First-principles data

hydroxylated α-cristobalite SiO₂(101) (single silanols, 4.9 OH/nm²), C atom (in C7H12NOZr; bonded to H, 2 C and Zr; one of 5 alike) of the adsorbed product of the step O-Zr(C5H5)(NMe2)2* + H2O → O-Zr(C5H5)(NMe2)(OH)* + HNMe2 (earlier: ZrCp(NMe2)3 binds at O-H and loses NMe2 as HNMe2), 0.61 nm⁻² coverage; r2SCAN ΔSCF on r2SCAN+rVV10 geometries (remark: its lab check passed, but had no case like this; the product may have lower forms); C 1s XPS peak position on a binding-energy scale zeroed at the adsorbate-free surface's vacuum level and calibrated with one measured line 290.21 eV